{"formula": "α-cristobalite SiO2(101) with 4.9 OCH3 per nm²", "case": "etch step (*O)3Si(OCH3) + HF(g) → (*O)3SiF + CH3OH(g) (HF replacing OCH3), 1.63 nm² cell", "xc": "rev-vdW-DF2//r2SCAN+rVV10", "remark": "r2SCAN+rVV10 missed its lab check on barriers", "barrier height ΔE‡ above the adsorbed pre-reaction complex [eV]": 1.13, "ΔE‡ measured from the separated reactants [eV]": 0.66, "Ea,rev (from adsorbed products) [eV]": 1.27}